With DFT (LDA), we obtain for monoclinic NiAuSn₆ (C2/m, monoclinic) a DOS within ~0.4 eV of EF of 0.504 states/eV per atom. Calculations on P_S (site 2 of 4) in trigonal Hf₄S₄SeTe₃ (P3m1, trigonal) (on 1 of 12 sublattice sites) with HSE06+D3(BJ) yield a DOS within ~0.4 eV of EF of 0.139 states/eV per atom. Calculations on Ir_Ru in rhombohedral Ru₂FeAl (R-3m, rhombohedral) (on 1 of 16 sublattice sites) with DFT-HSE06 yield a DOS within ~0.4 eV of EF of 0.389 states/eV per atom, a spin polarization near the Fermi level of -1.11 %, a total spin magnetic moment of the cell of 0.110 Bohr magnetons and a max. atomic spin moment ms of 3.532 Bohr magnetons. With DFT-r2SCAN, we obtain for V_Ta (q = 0) (site 2 of 3) in tetragonal Ta₃Cr₅N₄ (P4mm, tetragonal) (48 atoms per supercell) (remark: doubtful: the cells may be in different spin or electronic states, so their differences needn't come from the stated change) a DOS within ~0.4 eV of EF of 0.322 states/eV per atom, a spin polarization near the Fermi level of 44.11 %, a total spin magnetic moment of the cell of 19.13 Bohr magnetons and a max. atomic spin moment ms of 2.557 Bohr magnetons. With r2SCAN-L, we obtain for tetragonal SrPt₂Zn₄ (P4₂/mnm, tetragonal) a DOS within ~0.4 eV of EF of 0.296 states/eV per atom. Calculations on Hf substituting for Nb in Nb3In (Pm-3n) (1 in 24) with DFT-r2SCAN (remark: doubtful: the cells may differ in a second way, such as a distortion that only some of them made, so their differences needn't come from the stated change) yield a DOS within ~0.4 eV of EF of 1.144 states/eV per atom. Calculations on a neutral Ti-on-Nb antisite in TiNb2Sb (P42/mmc) (32-atom cell) with HSE12 yield a DOS within ~0.4 eV of EF of 0.748 states/eV per atom. Calculations on Ge_Ga in tetragonal Ti₂MoGa₂ (P4/mbm, tetragonal) (on 1 of 12 sublattice sites) with TM yield a DOS within ~0.4 eV of EF of 0.640 states/eV per atom. Calculations on V_Ta (q = 0) in orthorhombic TaIr₅ (Cmmm, orthorhombic) (36 atoms per supercell) with N12 yield a DOS within ~0.4 eV of EF of 0.828 states/eV per atom. Calculations on monoclinic Ba₃Al₂Bi₄ (C2/m, monoclinic) with MS0 yield a DOS within ~0.4 eV of EF of 0.176 states/eV per atom. Calculations on TiW3O8 (P2) with DFT-r2SCAN yield a DOS within ~0.4 eV of EF of 0.416 states/eV per atom and a mixing energy relative to WO₂ and TiO₂ in the Pbcn structure of 81.77 meV/atom. Calculations on Au_Co in cubic TiCoNiAl (F-43m, cubic) (on 1 of 8 sublattice sites) with DFT-PBEsol yield a DOS within ~0.4 eV of EF of 0.850 states/eV per atom. Calculations on B_C in trigonal Si₁₁C (P3m1, trigonal) (on 1 of 4 sublattice sites) with HSEsol yield a DOS within ~0.4 eV of EF of 0.067 states/eV per atom. Calculations on V_Pd (q = 0) (site 3 of 5) in tetragonal ZrPd₁₂Bi₃ (P4/mmm, tetragonal) (32 atoms per supercell) with DFT-HSE06 (remark: doubtful: the average over energy may be far from the value at the Fermi level itself, and can even change the other way) yield a DOS within ~0.4 eV of EF of 0.415 states/eV per atom. Calculations on a neutral Ru vacancy in Y3Ru2Al9 (Immm) (28-atom cell) with vdW-DF-cx yield a DOS within ~0.4 eV of EF of 0.431 states/eV per atom. With DFT-PBEsol, we obtain for Bᵢ (q = 0) in tetragonal ScZnIn₂ (P4/mmm, tetragonal) (32 atoms per supercell) a DOS within ~0.4 eV of EF of 0.375 states/eV per atom.